| Crystal | Symmetry | Method | Bulk modulus [GPa] |
|---|---|---|---|
| Fe3Co3Pd2 | Fmmm | SevenNet-l3i5 (machine-learned potential) | 168 |